DFT results

Q: What does DFT (r2SCAN) give for Bi2AuGd6 (space group P-62m)?
A: The shear modulus is 31 GPa and the E is 80 GPa.

Task: estimate the r²SCAN+rVV10 result for K6Si2OS6 (space group P2_1/c).
Answer: formation energy -1.56 eV/atom

Task: estimate the hybrid DFT (HSE06) result for LiYSiO4 (space group Pnma).
Answer: total magnetic moment per atom 0.00 μ_B/atom

Q: What does r²SCAN+U give for V8Mn3K2O17 (space group C2)?
A: The calculated density is 4.15 g/cm³ and the E_hull (compound itself excluded from the hull) is 65 meV per atom.

Task: estimate the r²SCAN+rVV10 result for Sn3S13 (space group P2_1/m).
Answer: formation energy -0.27 eV/atom

Q: What does DFT (PBE) give for full-Heusler SnTiNi2?
A: The calculated density is 8.21 g/cm³, the E_hull (compound itself excluded from the hull) is 42 meV per atom, the cohesive energy is 4.92 eV/atom and the density of states at the Fermi energy is 0.65 per eV per atom.
Experimentally, it has a density of 8.35 g/cm³ (AlCu2Mn type, powder, X-ray density).

Q: What does r²SCAN+rVV10 give for Tl2Te (space group P-3m1)?
A: The bulk modulus B_0 is 23 GPa.

Q: What does r²SCAN+rVV10 give for GaPb2SbO6 (space group R3)?
A: The calculated band gap E_g is 1.72 eV.